{"formula": "amorphous InZnO_x (In/Zn = 1/3)", "case": "O atom (neighbours Zn at 1.89 Å (which has 4 O), Zn at 1.95 Å (4 O), In at 2.09 Å (5 O), Zn at 2.10 Å (5 O)), non-defective cell, melt-quench realization 7, spectrum broadened by 1 eV, photon energies calibrated using the experimental ZnO peak", "xc": "r2SCAN with a full core hole", "remark": "not checked against measurements; a learned potential made the glass", "peak cross-section of the O K-edge absorption (1st of 3 peaks) [Mb]": 0.88, "peak cross-section of the O K-edge absorption (2nd of 3 peaks) [Mb]": 0.67, "peak cross-section of the O K-edge absorption (3rd of 3 peaks) [Mb]": 0.37}
{"formula": "amorphous In-Ga-Zn oxide (In:Ga:Zn = 1:3:2)", "case": "O atom (neighbours Ga at 1.84 Å (which has 4 O), Ga at 1.84 Å (4 O), Zn at 1.99 Å (4 O)), defect-free, quenched sample 8, 1 eV broadening, energy scale calibrated to ZnO's measured peak", "xc": "LAK with a full core hole on r2SCAN geometries", "remark": "not checked against measurements; a learned potential made the glass", "peak cross-section of the O K-edge absorption (1st of 3 peaks) [Mb]": 1.05, "peak cross-section of the O K-edge absorption (2nd of 3 peaks) [Mb]": 0.95, "peak cross-section of the O K-edge absorption (3rd of 3 peaks) [Mb]": 0.36}
{"formula": "amorphous InGaZnO4 (cooled at 3 K/ps)", "case": "O atom (neighbours Ga at 1.92 Å (which has 5 O), Zn at 1.97 Å (3 O), In at 2.30 Å (5 O), In at 2.37 Å (6 O); 3.67 Å from the defect) at an O vacancy (charge +2; the missing O was bonded to 1 In, 1 Ga and 1 Zn; nearest metals Zn at 2.3 Å, Zn at 2.8 Å, Ga at 3.0 Å, Ga at 3.0 Å and In at 3.2 Å), 1 eV broadening, energy scale calibrated to ZnO's measured peak", "xc": "LAK with a full core hole on r2SCAN geometries", "remark": "not checked against measurements; a learned potential made the glass", "peak cross-section of the O K-edge absorption (1st of 3 peaks) [Mb]": 1.56, "peak cross-section of the O K-edge absorption (2nd of 3 peaks) [Mb]": 0.70, "peak cross-section of the O K-edge absorption (3rd of 3 peaks) [Mb]": 0.37}
{"formula": "amorphous In-Ga-Zn oxide (In:Ga:Zn = 3:1:2)", "case": "O atom (neighbours Zn at 1.97 Å (which has 4 O), Zn at 1.99 Å (4 O), In at 2.14 Å (6 O), In at 2.21 Å (5 O)), defect-free, quenched sample 5, 1 eV broadening, energy scale calibrated to ZnO's measured peak", "xc": "LAK with a full core hole on r2SCAN geometries", "remark": "not checked against measurements; a learned potential made the glass", "peak cross-section of the O K-edge absorption (1st of 2 peaks) [Mb]": 1.21, "peak cross-section of the O K-edge absorption (2nd of 2 peaks) [Mb]": 0.84}
{"formula": "amorphous GaZnO_x (Ga/Zn = 1/2)", "case": "O atom (neighbours Ga at 1.79 Å (which has 4 O), Zn at 1.87 Å (4 O), Zn at 1.93 Å (4 O)), non-defective cell, melt-quench realization 2, spectrum broadened by 1 eV, photon energies calibrated using the experimental ZnO peak", "xc": "r2SCAN with a full core hole", "remark": "not checked against measurements; a learned potential made the glass", "peak cross-section of the O K-edge absorption (1st of 2 peaks) [Mb]": 1.05, "peak cross-section of the O K-edge absorption (2nd of 2 peaks) [Mb]": 0.38}
{"formula": "a-InGaZnO (In:Ga:Zn = 3:2:1)", "case": "O atom (neighbours Ga at 2.01 Å (which has 5 O), In at 2.12 Å (5 O), In at 2.12 Å (5 O), Zn at 2.15 Å (5 O)), non-defective cell, melt-quench realization 1, spectrum broadened by 1 eV, photon energies calibrated using the experimental ZnO peak", "xc": "LAK with a full core hole on r2SCAN geometries", "remark": "not checked against measurements; a learned potential made the glass", "peak cross-section of the O K-edge absorption (1st of 3 peaks) [Mb]": 1.08, "peak cross-section of the O K-edge absorption (2nd of 3 peaks) [Mb]": 0.72, "peak cross-section of the O K-edge absorption (3rd of 3 peaks) [Mb]": 0.66}
{"formula": "amorphous In-Zn oxide (In:Zn = 2:1)", "case": "O atom (neighbours Zn at 1.88 Å (which has 3 O), In at 2.04 Å (6 O), In at 2.13 Å (5 O)), defect-free, quenched sample 6, 1 eV broadening, energy scale calibrated to ZnO's measured peak", "xc": "r2SCAN with a full core hole", "remark": "not checked against measurements; a learned potential made the glass", "peak cross-section of the O K-edge absorption (1st of 3 peaks) [Mb]": 1.03, "peak cross-section of the O K-edge absorption (2nd of 3 peaks) [Mb]": 0.61, "peak cross-section of the O K-edge absorption (3rd of 3 peaks) [Mb]": 0.65}
{"formula": "amorphous InZnO_x (In/Zn = 1/1)", "case": "O atom (neighbours Zn at 1.95 Å (which has 4 O), In at 2.10 Å (6 O), In at 2.12 Å (6 O), Zn at 2.34 Å (5 O)), non-defective cell, melt-quench realization 5, spectrum broadened by 1 eV, photon energies calibrated using the experimental ZnO peak", "xc": "r2SCAN with a full core hole", "remark": "not checked against measurements; a learned potential made the glass", "peak cross-section of the O K-edge absorption (1st of 4 peaks) [Mb]": 1.08, "peak cross-section of the O K-edge absorption (2nd of 4 peaks) [Mb]": 0.78, "peak cross-section of the O K-edge absorption (3rd of 4 peaks) [Mb]": 0.69, "peak cross-section of the O K-edge absorption (4th of 4 peaks) [Mb]": 0.30}